Calculated properties

Rb2 Sn1 Te4 (space group P-1); r2SCAN+rVV10; mass density: 4.53 g/cm^3; formation energy with respect to competing phases: 61 meV per atom; cohesive energy: 2.84 eV/atom
Rb2W2O7 (space group C2/c); DD-r2SCANH with spin-orbit coupling; offset of the lowest direct gap above the band gap computed with DD-r²SCANH: 0.05 eV
LiGdHg7Cd7Te8Se8 (space group Pm); r2SCAN+rVV10 (remark: the magnetic order is undecided); total magnetic moment per atom: 0.22 Bohr magnetons per atom
Al1 Cr1 Fe1 O4 (space group Imma); r²SCAN; mass density: 4.72 g/cm^3; formation energy with respect to competing phases: 27 meV per atom; cohesive energy: 5.73 eV/atom
In1 Ni2 Si2 (space group I4/mmm); r²SCAN; mass density: 6.52 g/cm^3; formation energy with respect to competing phases: 249 meV per atom; cohesive energy: 4.34 eV/atom; electronic DOS g(EF): 0.45 per eV per atom
Au1 Ga1 Mg1 (space group F-43m); RPA on RPBE's orbitals, for r2SCAN's lowest face; RPA surface energy: 0.94 J m⁻²
LiBeAl3Si33C36 (space group Cm); r²SCAN; formation energy from the elements: -0.26 eV/atom
Sn1 Sr3 (space group Pnma); r²SCAN; formation energy from the elements: -0.51 eV/atom
Ba1 S32 Sc31 (space group Pm); r²SCAN; formation energy from the elements: -2.00 eV/atom
Al4 Ca1 La1 Rh2 (space group P21/m); GGA-PBEsol; mass density: 5.26 g/cm^3; formation energy with respect to competing phases: 17 meV per atom; electronic DOS g(EF): 0.39 per eV per atom
Nd1 O4 Ta1 (space group P21/c); PBE0 (remark: 4f levels left out); computed band gap: 6.01 eV
Ge2 Mg1 Na1 Se6 Y1 (space group P312); r2SCAN+rVV10; volume: 26.7 Å3/atom